SrV2B6 (space group Immm); r2SCAN; calculated density: 4.70 g/cm3; energy relative to the most stable decomposition products: 111 meV atom⁻¹; E_coh: 5.94 eV per atom; D(E_F): 0.36 per eV per atom